Simulation summary

[DFT-HSE06] ordered Hf0.5Zr0.5O2 [Pc], N-for-O substitution neighboring a Sc-for-Hf substitution, polar orthorhombic phase, alternating Hf/Zr (001) layers, charge state +1, S = 1/2, O site coordinated by 2 Hf and 1 Zr (average distance 2.11 Å), approximately C1 symmetry: net spin magnetization summed over all Hf sites = 0.01 electrons, net spin magnetization summed over all N sites = 0.78 electrons, net spin magnetization summed over all O sites = 0.21 electrons, net spin magnetization summed over all Sc sites = 0.00 electrons, net spin magnetization summed over all Zr sites = 0.00 electrons